Computed values

r2SCAN gives Sc8Te (scandium telluride) in P-62m a near-Fermi-level density of states (DOS, window half-width ≈ 0.2 eV) of 0.983 states/eV per atom. HSEsol predicts that the (001) surface of NbVSi in Pnma (7.9 Å film) (remark: doubtful: the average over energy may be far from the value at the Fermi level itself, and can even change the other way) has a near-Fermi-level density of states (DOS, window half-width ≈ 0.2 eV) of 0.413 states/eV per atom. r2SCAN gives the (100) face of TaNiP (tantalum nickel phosphide) in Pnma (12.1 Å film) a near-Fermi-level density of states (DOS, window half-width ≈ 0.2 eV) of 0.543 states/eV per atom. PBEsol gives the (100) face of Ta3TiC4 (tantalum titanium carbide) in I4/mmm (4.4 Å film) a near-Fermi-level density of states (DOS, window half-width ≈ 0.2 eV) of 0.451 states/eV per atom. r²SCAN+D3(BJ) predicts that the (010) face of Pd-Cu-Zn compound PdCu5Zn6 in Cmmm (17.2 Å film) has a near-Fermi-level density of states (DOS, window half-width ≈ 0.2 eV) of 0.298 states/eV per atom. r2SCAN predicts that the (100) face of Np-Ni-In compound Np2Ni2In in P4/mbm (7.0 Å film) (remark: not the ground state) has a near-Fermi-level density of states (DOS, window half-width ≈ 0.2 eV) of 0.858 states/eV per atom, a spin polarization ratio near the Fermi energy of 31.01 % and a highest spin moment of any atom of 3.989 μB. optB88-vdW gives the (100) face of ZrNbSb (zirconium niobium antimonide) in Pnma (7.3 Å film) a near-Fermi-level density of states (DOS, window half-width ≈ 0.2 eV) of 0.870 states/eV per atom. r2SCAN predicts that the (100) surface of Hf3RhCo2 in Cmmm (4.5 Å film) has a near-Fermi-level density of states (DOS, window half-width ≈ 0.2 eV) of 0.810 states/eV per atom. vdW-DF3-opt2 predicts that the Ir-Rh compound Ir2Rh in I4/mmm has a near-Fermi-level density of states (DOS, window half-width ≈ 0.2 eV) of 1.023 states/eV per atom and a mean magnitude of the group velocity on the Fermi surface of 6.099 10⁵ m/s. PBEsol predicts that a thin (10-10)-oriented layer of Mg-Y-Al compound MgYAl (about 9 Å thick, with La for the outermost Y) (remark: doubtful) has a near-Fermi-level density of states (DOS, window half-width ≈ 0.2 eV) of 0.856 states/eV per atom. r²SCAN+SOC predicts that the (100) face of Zn-Ga-Al compound Zn2Ga2Al3 in C2/m (5.7 Å film) (remark: doubtful) has a near-Fermi-level density of states (DOS, window half-width ≈ 0.2 eV) of 0.304 states/eV per atom. r2SCAN predicts that the (100) face of Ni5Ge (nickel germanide) in C2/m (14.7 Å film) has a near-Fermi-level density of states (DOS, window half-width ≈ 0.2 eV) of 0.911 states/eV per atom, a spin polarization ratio near the Fermi energy of -51.07 % and a highest spin moment of any atom of 0.618 μB. HSE06 gives the (010) surface of Sr2MgPt2Sn3 in Cm (6.6 Å film) a near-Fermi-level density of states (DOS, window half-width ≈ 0.2 eV) of 0.317 states/eV per atom. vdW-DF2 gives MgLaIrSi2 (magnesium lanthanum iridium silicide) in I-4m2 a near-Fermi-level density of states (DOS, window half-width ≈ 0.2 eV) of 0.457 states/eV per atom. MS1 gives RuAl6Si2 (ruthenium aluminum silicide) in P-62m a near-Fermi-level density of states (DOS, window half-width ≈ 0.2 eV) of 0.287 states/eV per atom. HSE12s predicts that the (100) face of Cu8Ge (copper germanide) in I4/mmm (15.3 Å film) has a near-Fermi-level density of states (DOS, window half-width ≈ 0.2 eV) of 0.210 states/eV per atom. HISS gives Rh4PtAl5 in P4/mmm a near-Fermi-level density of states (DOS, window half-width ≈ 0.2 eV) of 0.192 states/eV per atom. HSE12s predicts that the (100) face of Ru-Al compound RuAl8 in I4/mmm (12.6 Å film) has a near-Fermi-level density of states (DOS, window half-width ≈ 0.2 eV) of 0.336 states/eV per atom. LDA gives the (100) surface of CoNiCu in P4/nmm (4.9 Å film) a near-Fermi-level density of states (DOS, window half-width ≈ 0.2 eV) of 1.016 states/eV per atom, a spin polarization ratio near the Fermi energy of -64.36 % and a highest spin moment of any atom of 1.826 μB. LDA gives the (100) face of Ti-Fe compound Ti4Fe in I4/m (3.5 Å film) a near-Fermi-level density of states (DOS, window half-width ≈ 0.2 eV) of 1.236 states/eV per atom. PBEsol predicts that LaRh2B2N in I4/mmm has a near-Fermi-level density of states (DOS, window half-width ≈ 0.2 eV) of 0.176 states/eV per atom, a G_VRH of 88.95 GPa, an isotropic Young's modulus in the Voigt–Reuss–Hill (VRH) scheme of 234.8 GPa, an elastic stiffness coefficient c11 of 311.8 GPa, an elastic stiffness coefficient c12 of 170.2 GPa and an elastic stiffness coefficient c13 of 160.2 GPa. HISS gives the (101) face of YScAs (yttrium scandium arsenide) in P4/nmm (14.4 Å film) a near-Fermi-level density of states (DOS, window half-width ≈ 0.2 eV) of 0.619 states/eV per atom. PBEsol gives the (100) face of SrInP (strontium indium phosphide) in Pnma (14.8 Å film) a near-Fermi-level density of states (DOS, window half-width ≈ 0.2 eV) of 0.419 states/eV per atom. PBEsol gives the (110) face of Sr3Bi2O (strontium bismuth oxide) in Cmcm (7.5 Å film) (remark: doubtful) a near-Fermi-level density of states (DOS, window half-width ≈ 0.2 eV) of 0.295 states/eV per atom.